Simulation summary

r2SCAN run on Y2Lu2S3O3 (C2) (remark: doubtful) finished: conduction-band effective mass = 1.48 m_0
PBE run on La4HfZr3O14 (R-3m) finished: conduction-band effective mass = 1.08 m_0
LAK run on MgSnN2 (magnesium tin nitride) (P3m1) finished: conduction-band effective mass = 0.12 m_0
PBE run on Mo3WSe6Te2, sheet finished: conduction-band effective mass = 0.51 m_0
PBEsol run on Al5P3As2 (Imm2) (remark: doubtful) finished: conduction-band effective mass = 0.33 m_0
PBEsol run on ScGa3O6 (R3) finished: conduction-band effective mass = 0.32 m_0
PBEsol run on Y2Sc2InN5 (C2/m) finished: conduction-band effective mass = 0.36 m_0
r2SCAN run on AlGa3N4 (Cm) finished: conduction-band effective mass = 0.22 m_0
revPBE+D3(BJ) run on Ga2TeSe (P3m1), ultrathin sheet, N = 2 layers finished: conduction-band effective mass = 0.16 m_0
revPBE run on Cs4Te5Se (Cm) finished: conduction-band effective mass = 0.44 m_0
r2SCAN+rVV10 run on GeBiSbTe4 (R3m) finished: conduction-band effective mass = 0.11 m_0
revPBE run on Cs4BrCl3 (Im-3m) finished: conduction-band effective mass = 0.37 m_0
PBE+D3(BJ) run on WMoO4 (Cm) (remark: doubtful) finished: conduction-band effective mass = 0.65 m_0
r2SCAN+D3(BJ) run on alpha-zirconium nitride iodide finished: conduction-band effective mass = 0.45 m_0
PBEsol+D3(BJ) run on Cd3F2Br2Cl2 (Fmmm) finished: conduction-band effective mass = 0.29 m_0
PBE run on YScAlN3 (C2/c) finished: conduction-band effective mass = 0.32 m_0
PBE+D3(BJ) run on WSSe (R3m), sheet, 2 layers finished: conduction-band effective mass = 0.64 m_0
r2SCAN run on MgZn3Cl8 (P1) finished: conduction-band effective mass = 0.47 m_0
PBEsol run on PbHfSi3O9 (P-6c2) finished: conduction-band effective mass = 1.59 m_0
PBEsol run on Al3As2Sb (I-4m2) (remark: doubtful) finished: conduction-band effective mass = 0.33 m_0
LDA run on Sn2Ge2SSe3 (Pm) finished: conduction-band effective mass = 0.21 m_0
mBJ run on SnSi5Ge6 (Cm) (remark: doubtful) finished: conduction-band effective mass = 0.30 m_0
r2SCAN run on ScGeBiTe4 (R3m), ultrathin sheet, layer number N = 1 finished: conduction-band effective mass = 0.52 m_0
PBEsol+D3 run on Ba4Se3S (Pm-3m) finished: conduction-band effective mass = 0.38 m_0
RPBE run on Sc5InN6 (C2/m) finished: conduction-band effective mass = 0.33 m_0
PBEsol run on BaSrLaRuO6 (R3) (remark: doubtful: the gap is so narrow that the bands may be inverted) finished: conduction-band effective mass = 0.83 m_0
LDA run on wurtzite aluminum nitride finished: conduction-band effective mass = 0.33 m_0
WC run on RbNaO2 (Pmmn) finished: conduction-band effective mass = 0.91 m_0
LDA run on PbO (lead(II) oxide) (Pmn2_1), ultrathin sheet, layer number N = 1 finished: conduction-band effective mass = 0.31 m_0
PBE+U run on SrMgHfTiO6 (Pmm2) finished: conduction-band effective mass = 0.79 m_0
GLLB-SC run on Sb4SSe3Te2 (Cm) (remark: doubtful) finished: conduction-band effective mass = 0.66 m_0
LDA run on TiSiO4 (titanium orthosilicate) (P2) (remark: doubtful) finished: conduction-band effective mass = 6.00 m_0